DFT results

1. a free-standing (100) film of 8 cation layers cut from tetragonal (P42/nmc) HfO2, indexed on a 3.6 × 3.6 × 5.2 Å cell, with 1 NH3 taken up on each face per 37 Å² cell: r2SCAN+rVV10 (remark: not checked against measurements; it may have no barrier to the lower form; only metastable) mean d(M–NH₂) for surface NH₂ bonded to 1 cation 2.10 Å, mean Bader charge of surface μ_1-NH₂ -0.61 e, mean bond distance from surface O to its 3 nearest-neighbor cations 2.10 Å, average Bader charge of surface O_3c -1.30 e, average bond length d_avg between surface OH and its 2 coordinating cations 2.18 Å, ⟨q_Bader⟩ of μ_2-OH at the surface -0.72 e